crystal; space group; theory; bulk modulus [GPa]
Ba₃Pd₂Te; Pmmn; r²SCAN+rVV10; 29
YAl₃C₃; R3m; r2SCAN meta-GGA; 164
TiMnSn₄; P6₂22; r2SCAN meta-GGA; 67
cubic perovskite SrNbO3; Pm-3m; r²SCAN+rVV10; 194
AuBe5-type ZrNi₅; -; r2SCAN meta-GGA; 197
Nowotny–Juza LiCdP; -; r²SCAN+rVV10; 61
LiInSe; R-3m; r²SCAN+rVV10; 35
Lu₂Bi₂Hf₃O₁₂; P-1; r2SCAN meta-GGA; 167
Zr₂Ge₃Te; Cmcm; r2SCAN meta-GGA; 51
LiBaMgGaSiN4; I-4; r²SCAN+rVV10; 119
TlZr₄Te₅; P-6m2; r²SCAN+rVV10; 70
NaYSn; P6₃/mmc; r2SCAN meta-GGA; 47